Computed values

According to hybrid DFT (HSE06), tetragonal CaLa2Zn (space group P4/mmm, tetragonal) (+1.6% biaxial strain in the (100) plane, other dimensions held) has a theoretical electronic band gap of 0.0 eV.